Calculated properties

Al self-diffusion along the Σ9 (221)[1-10] symmetric tilt grain boundary in fcc Al | PBEsol (remark: the same calculation in r2SCAN missed its lab check) | total activation energy for diffusion along [11̄0] 0.75 eV | total activation energy for diffusion along [114̄] 0.75 eV | activation energy in the easiest direction minus the bulk value -0.64 eV
N migration along a Σ3 [11̄0](112) symmetric tilt boundary of bcc-Mo | RPBE (remark: the same calculation in r2SCAN missed its lab check) | total activation energy for diffusion along [11̄0] 1.49 eV | total activation energy for diffusion along [111̄] 1.61 eV | activation energy in the easiest direction minus the bulk value 0.80 eV | ΔQ + E_seg for the direction of lowest activation energy, with ΔQ = Q_gb − Q_bulk -0.54 eV
Si lattice diffusion in face-centred cubic Cu | PBEsol (remark: the same calculation in r2SCAN missed its lab check) | Q = E_f + E_m (E_f = 0 if no defect must form) 1.87 eV
Rh self-diffusion along the Σ3 (111)[1-10] symmetric tilt grain boundary in fcc Rh | r2SCAN (remark: this method missed its lab check) | total activation energy for diffusion along [11̄0] 3.27 eV | total activation energy for diffusion along [112̄] 3.27 eV | activation energy in the easiest direction minus the bulk value -0.43 eV